We ran mTASK on Na5CuO2Te (P4/mmm) and found that its calculated electronic band gap is 3.41 eV.
We ran evGW0@r²SCAN on KYSe2 (No. 166) and found that its calculated electronic band gap is 3.58 eV.